{"formula": "bare AlSb(110) surface", "case": "reaction Si2H6(g) → SiH3* + SiH3* (dissociative adsorption; SiH3 goes to the Sb atom and SiH3 to the Al atom) at two bonded surface atoms (bare Al and bare Sb), in-plane supercell area 1.61 nm²", "xc": "r2SCAN+rVV10", "Bader atomic charge Q(Sb) of the reacting atom in the transition-state structure [e]": -1.48, "Bader atomic charge Q(Al) of the reacting atom in the transition-state structure [e]": 1.89}